- Fe3Pt2Ni7 (space group P-4m2), Co substituting for Fe (next to 8 Ni and 4 Pt), 16.7% Co: OFR2 near-Fermi-level density of states (DOS, window half-width ≈ 0.4 eV) 0.907 states/eV per atom, spin polarisation near the Fermi level -61.81 %, cell spin magnetic moment 28.28 μB, largest local magnetic moment (spin contribution) 3.083 μB